Calculated properties

Q: What does r2SCAN meta-GGA give for WS₃ in P6/mmm?
A: The ΔH_f is -0.09 eV per atom.

Q: What does HSE06 hybrid DFT give for V₃W in Fm-3m?
A: The density of states within about 0.4 eV of the Fermi energy is 1.110 states/eV per atom.

Q: What does DFT (PBEsol) give for Ca₂Nb₂O₇ (110) in C2/m (5.5 Å film)?
A: The specific surface energy is 0.77 J m-2.

Q: What does LAK give for HfTeH₂ (11-20) in R3m (7.1 Å film)?
A: The E_vac − E_VBM is 5.06 eV.